DFT results

At the DFT-LDA level, the (100) surface of SnGeSi (C2/m) (12.4 Å film, hydrogen-capped) shows an E$_{vac}$ − E$_{VBM}$ of 4.52 eV.
According to HSEsol, the Pb$_\text{Ga}$ defect (next to 3 As and 1 Sb) in Ga$_3$SbAs$_2$ (No. 156) (x_Pb = 8.33%) has a computed E$_{gap}$ (HOMO-LUMO) of 0.000 eV.